With HSE06, we obtain for molybdenum in an interstitial position (Mo_i) in cubic BN (F-43m) (remark: a lower state may be missing; not converged with the cell's size; less sure for a partly filled d or f shell; the host's gap may be too narrow; this method missed its lab check) an E_c − ε(0/-2) of 0.35 eV.

With DD-RSH-CAM, we obtain for Sn on Si's site in Si2ON2 (Cmc21) (remark: a charge may not be stable; the carriers may be the host's own; the host's gap may be too wide) an E_c − ε(-2/-4) of 0.27 eV.

With HISS, we obtain for interstitial H in amorphous In-Si-Zn oxide (In:Si:Zn = 3:1:2) (mean over samples) (remark: a learned potential made the glass; not checked against measurements) a (+1/-1) CTL below the CBM (minimum-energy site for each charge, hydridic H only at -1) of -0.38 eV.

With DD-PBE0, we obtain for H at an interstitial site in amorphous In-Ga-Sn oxide (In:Ga:Sn = 1:1:1 at. ratio) (mean over sites) (remark: a learned potential made the glass; not checked against measurements) a charge transition level ε(+1/-1) below the CBM with the -1 state restricted to the hydride of -0.84 eV.

Calculations on O at an interstitial site in amorphous In-Ga-Zn oxide (In:Ga:Zn = 1:1:2 at. ratio) (at a site where it rests at charge 0 as a peroxide ion, with O bonded to Ga at 1.97 Å, Ga at 2.05 Å, and O bonded to Ga at 1.92 Å, Zn at 1.95 Å) with HSE06 (remark: a learned potential made the glass; not checked against measurements, and a related check on crystals missed; a single hole may be bound too weakly; one site in one model; includes a lasting rearrangement of the glass; a lower form of another sort isn't counted) yield an E_c − ε(-1/-2) of 1.50 eV and an ε(-1/-2) − E_v of 1.01 eV.

Calculations on oxygen interstitial (O_i) in a-InGaZnO4 quenched at a rate of 3 K/ps (at a site where it rests at charge 0 as a peroxide ion, with O bonded to Ga at 2.01 Å, In at 2.19 Å, In at 2.30 Å, and O bonded to Zn at 1.96 Å, In at 2.42 Å) with HSE06 (relaxed in HSE06) (remark: a learned potential made the glass; not checked against measurements, and a related check on crystals missed; the RPA puts such levels lower in energy; one site in one model) yield an E_c − ε(0/-2) of 0.93 eV.

Calculations on tungsten in an interstitial position (W_i) in rhombohedral MoS2 with HSE06 (remark: a lower state may be missing; spin-orbit coupling matters here, and is left out; less sure for a partly filled d or f shell; this method missed its lab check) yield an E_c − ε(+1/0) of 0.30 eV.

With HISS, we obtain for H at an interstitial site in amorphous In-Hf-Zn oxide (In:Hf:Zn = 3:1:2 at. ratio) (145-atom sample no. 4) (remark: a learned potential made the glass; not checked against measurements) a (+1/-1) CTL below the CBM (minimum-energy site for each charge, hydridic H only at -1) of -0.19 eV and an energy of the conduction band minimum relative to the (+1/-1) transition level, between each charge state's most favourable site of -0.12 eV.